At the optB88-vdW//rev-vdW-DF2 level, CH3CH(CH2)CH3 ligand loss, Al(CH3CH(CH2)CH3)3* → Al(CH3CH(CH2)CH3)2* + CH3CH(CH2)CH3*, on the Al/Sc-terminated Al3Sc(111) surface carrying 6.9 preadsorbed Br atoms per nm² (2.03 nm² cell) (remark: the same calculation in rev-vdW-DF2 missed its lab check on clean surfaces' barriers; it binds differently on the clean surface) shows a transition-state destabilization relative to the clean surface, both energies referenced to the gas (positive = less stable) of 1.43 eV.
At the RPBE//rev-vdW-DF2 level, the reaction Si2H6* → SiH3SiH2* + H* on Si-terminated tetragonal WSi2(112) precovered with 16.9 F per nm² (1.24 nm² cell) (remark: the layer has a lower arrangement that the search missed; the surface itself rearranges; counts from the reactant's rearranged layer; the top may be too high, as its layer is in a higher form than the reactant's; may include a further rebuilding of the surface; it binds differently on the clean surface) shows a transition-state destabilization relative to the clean surface, both energies referenced to the gas (positive = less stable) of 1.78 eV.